Simulation summary

Compound  Symmetry  Case  Theory  Remark  Ionization potential (IP) [eV]
Cu2B2SeS3  C2  (11-1) surface, ending in S over Cu, from the bulk band edges  DFT-HSE06  -  5.7
dmitryivanovite (monocalcium aluminate)  -  (001) surface, terminated by 2 O over O, from the bulk band edges  DFT-r2SCAN  -  7.6
Sr3V2H2O5  Immm  (101) surface, ending in half a plane of Sr over H, Sr and O, from the bulk band edges  DFT-r2SCAN  -  1.9
KAsOF4  P21/c  (100) surface, ending in K over F, from the bulk band edges  DFT-HSE06  -  8.8
LaMo$_{2}$O$_{9}$Sb  C2/c  (10$\bar{1}$) surface, terminated by Sb over half a layer of O, O, O, Mo, half a layer of O and MoO, from the bulk band edges  DFT-HSE06  -  7.4
P$_{6}$Si$_{4}$Sr$_{3}$  P2$_{1}$/m  (011) surface, terminated by Sr over Sr and SiP$_{2}$, from the bulk band edges  DFT-HSE06  -  4.2
B$_{6}$LiSi  Cmce  (001) surface, terminated by LiB$_{2}$ over B, from the bulk band edges  DFT-r2SCAN  -  5.4
B$_{2}$Mn$_{4}$O$_{25}$S$_{6}$  P$\bar{3}$  (10$\bar{1}$1) surface, terminated by O (out of MnO$_{3}$) over half a layer of O, S, MnO$_{2}$ (out of MnO$_{3}$) and O, from the bulk band edges  DFT-HSE06  -  8.8
beta-FeP4  C2/c  (131) surface, ending in P over P and Fe, from the bulk band edges  DFT-HSE06  -  5.8
PbVO3Cl  Pnma  (101) surface, ending in Cl over Pb, Cl, O and Pb, from the bulk band edges  r2SCAN+rVV10  -  7.6
C20H28CoNa2O26  P-1  (111) surface, ending in HO3 over CH5O, from the bulk band edges  r2SCAN+U+rVV10  -  6.1
Be$_{2}$P$_{4}$SiSn  I$\bar{4}$  (110) surface, terminated by BeSnP$_{2}$ over P, from the bulk band edges  DFT-r2SCAN  -  5.4
cubic zinc peroxide  -  (110) surface, terminated by O over Zn$_{2}$O$_{2}$, from the bulk band edges  DFT-r2SCAN  -  5.9
AlCa$_{2}$O$_{6}$Ta  P2$_{1}$/c  (001) surface, terminated by 2 O over AlTa, from the bulk band edges  DFT-HSE06  -  7.4
K2PdS2  Immm  (001) surface, ending in K over PdS2, from the bulk band edges  DFT-HSE06  -  3.0
Zr2Ru3Sb2  R3m  (01-12) surface, ending in half a plane of Ru over 2 Sb, from the bulk band edges  DFT-r2SCAN  -  4.5
Tm(OH)2Cl  P21/m  (001) surface, ending in Cl over H, from the bulk band edges  r2SCAN+rVV10  4f levels left out  7.7
In7S10  R32  (11-20) surface, ending in S over 2 S, from the bulk band edges  DFT-HSE06  -  6.8
Mg$_{2}$SiO$_{4}$ (magnesium orthosilicate)  P$\bar{3}$m1  (10$\bar{1}$0) surface, terminated by half a layer of Mg over 2 O, from the bulk band edges  DFT-r2SCAN  -  3.6
NiO$_{10}$Te$_{2}$V$_{2}$  P$\bar{1}$  (001) surface, terminated by O over O and V, from the bulk band edges  DFT-HSE06  -  7.0
Ba$_{3}$CaO$_{6}$Pd  R$\bar{3}$c  (02$\bar{2}$1) surface, terminated by O over O and Ba, from the bulk band edges  DFT-r2SCAN  -  4.3
LaAlO$_{3}$ (LAO)  Imma  (001) surface, terminated by half a layer of O over O, from the bulk band edges  DFT-r2SCAN  -  6.8
LiSrBi  Pnma  (001) surface, ending in Li over Bi, from the bulk band edges  DFT-HSE06  -  2.9
Ge$_{2}$STe  P2$_{1}$/m  (10$\bar{1}$) surface, terminated by Ge over Te, from the bulk band edges  DFT-r2SCAN  -  4.5
Ba$_{5}$SiO$_{4}$Br$_{6}$ (barium bromosilicate)  C2/c  (001) surface, terminated by half a layer of Br over Ba, from the bulk band edges  DFT-HSE06  -  6.2
Ca$_{3}$IrO$_{6}$Sr  C2  (11$\bar{1}$) surface, terminated by Ca$_{2}$O over O, from the bulk band edges  DFT-HSE06  -  4.0
Ge$_{7}$Si$_{25}$  P1  (110) surface, terminated by GeSi$_{7}$ over 8 Si, from the bulk band edges  DFT-r2SCAN  -  4.9
Hg$_{2}$Mg$_{3}$Se$_{5}$  I$\bar{4}$m2  (001) surface, terminated by half a layer of Hg over Se and Mg, from the bulk band edges  DFT-HSE06  -  6.0
AlCu$_{2}$GaTe$_{4}$  I$\bar{4}$2m  (101) surface, terminated by Ga over Te, from the bulk band edges  DFT-HSE06  -  5.2
CoSn(BO3)2  R-3  (01-12) surface, ending in half a plane of B2O2 over 2 O, from the bulk band edges  DFT-HSE06  -  8.3
Ca$_{2}$Li$_{4}$MgN$_{6}$Si$_{2}$  C2/m  (11$\bar{1}$) surface, terminated by Li over LiCaN, from the bulk band edges  DFT-HSE06  -  4.3
FeSi-type OsSi  P213  (100) surface, ending in Os over Si, from the bulk band edges  DFT-r2SCAN  -  4.9